Calculated properties

According to PET-OMat-S (machine-learned potential), V2CuAuTe4 in P-6m2 has a formation energy of -0.1 eV/atom.